1. Sn3SSe5 (space group P3m1), constrained to the Pt3SSe5 lattice: rev-vdW-DF2 density of states within about 0.2 eV of the Fermi level 0.281 states/eV per atom
2. beta-tin-type indium antimonide: LDA density of states within about 0.2 eV of the Fermi level 0.418 states/eV per atom, mean Fermi velocity 11.67 10⁵ m/s
3. Be2YNbSi2 (space group P-3m1), +2% biaxial strain in the (0001) plane, other dimensions held: r2SCAN density of states within about 0.2 eV of the Fermi level 0.204 states/eV per atom
4. RhNiAl2 (space group P4/mmm), (001) plane strained biaxially by -3.6%: r2SCAN density of states within about 0.2 eV of the Fermi level 0.328 states/eV per atom, mean Fermi velocity 5.909 10⁵ m/s, energy relative to the unstrained cell 18.58 meV/atom, mean in-plane stress, positive in tension -6.432 GPa
5. YVO2Se2 (space group P-4m2): PBE+rVV10L+U (remark: doubtful: it relaxed to a cell whose proportions differ from the given one's by over 8%) density of states within about 0.2 eV of the Fermi level 0.672 states/eV per atom
6. LaB2 (space group I4/mmm): PBE+D3(BJ) density of states within about 0.2 eV of the Fermi level 0.528 states/eV per atom, mean Fermi velocity 5.666 10⁵ m/s
7. HfWTa2Si4 (space group Pm): PBEsol density of states within about 0.2 eV of the Fermi level 0.481 states/eV per atom
8. cubic perovskite BaPaO3: PBEsol density of states within about 0.2 eV of the Fermi level 0.654 states/eV per atom, spin polarisation near the Fermi level 85.22 %, shear modulus (Hill average) 21.08 GPa, Young's modulus (Hill average) 59.78 GPa, elastic constant C11 221.0 GPa, elastic constant C12 72.03 GPa
9. TiPt3Al6 (space group Amm2), 5 GPa: RPBE density of states within about 0.2 eV of the Fermi level 0.455 states/eV per atom, spin polarisation near the Fermi level 2.70 %, largest spin moment on one atom 0.723 μB
10. CrMnPAs (space group P3m1): PBEsol density of states within about 0.2 eV of the Fermi level 0.796 states/eV per atom, mean Fermi velocity 2.941 10⁵ m/s, spin polarisation near the Fermi level 6.02 %, largest spin moment on one atom 2.075 μB
11. rock salt vanadium carbide (space group Fm-3m): rev-vdW-DF2 density of states within about 0.2 eV of the Fermi level 0.570 states/eV per atom, mean Fermi velocity 4.641 10⁵ m/s
12. CaOsO3 (space group I4/mcm), uniaxially strained by +2.25% along [110], zero transverse strain: PBE density of states within about 0.2 eV of the Fermi level 0.540 states/eV per atom, energy relative to the unstrained cell 3.995 meV/atom, uniaxial stress, positive in tension 5.117 GPa
13. CoFePt3Ni3 (space group P-4m2): PBE density of states within about 0.2 eV of the Fermi level 1.153 states/eV per atom, spin polarisation near the Fermi level -70.64 %, largest spin moment on one atom 3.083 μB
14. MgY2NiCd (space group Cmmm): revPBE density of states within about 0.2 eV of the Fermi level 0.862 states/eV per atom
15. LaFe2Ge2 (space group I4/mmm): PBE density of states within about 0.2 eV of the Fermi level 0.808 states/eV per atom
16. CoPd (space group P3m1), ferromagnetic: PBEsol density of states within about 0.2 eV of the Fermi level 1.151 states/eV per atom, spin polarisation near the Fermi level -60.36 %, largest spin moment on one atom 1.950 μB; vs measured: CoPd (phase not stated): ordered moment 2 μB (for Co, neutron diffraction)
17. AgPbN (space group P63mc), on the lattice of AgSnN: PBE (remark: doubtful) density of states within about 0.2 eV of the Fermi level 0.070 states/eV per atom
18. HfCoGa (space group P-62m), (10-10) plane strained biaxially by -1.5%: PBEsol density of states within about 0.2 eV of the Fermi level 0.687 states/eV per atom, energy relative to the unstrained cell 5.967 meV/atom, mean in-plane stress, positive in tension -4.372 GPa
19. HfZrN2 (space group P-3m1): r2SCAN density of states within about 0.2 eV of the Fermi level 0.325 states/eV per atom, mean Fermi velocity 4.214 10⁵ m/s
20. NbWS2Se2, 2D sheet, both in-plane lattice constants changed by +0.8%: revPBE density of states within about 0.2 eV of the Fermi level 0.489 states/eV per atom
21. SbAs7 (space group Pm), +1.5% biaxial strain in the (100) plane: PBE+D3(BJ) (remark: doubtful) density of states within about 0.2 eV of the Fermi level 0.102 states/eV per atom
22. In (indium) (space group Im-3m): LAK density of states within about 0.2 eV of the Fermi level 0.495 states/eV per atom, mean Fermi velocity 14.28 10⁵ m/s
23. CaFe2P2 (space group I4/mmm), on the lattice of BaFe2P2: PBEsol density of states within about 0.2 eV of the Fermi level 0.595 states/eV per atom, Drude plasma energy (mean over directions) 3.083 eV, Drude plasma energy (in the basal plane) 3.418 eV, Drude plasma energy (along c) 2.269 eV, resistivity times mean free path, ρλ (mean over directions) 18.08 10⁻¹⁶ Ω m², resistivity times mean free path, ρλ (in the basal plane) 14.89 10⁻¹⁶ Ω m²
24. TaAl (space group P-6m2): r2SCAN density of states within about 0.2 eV of the Fermi level 0.440 states/eV per atom, mean Fermi velocity 6.196 10⁵ m/s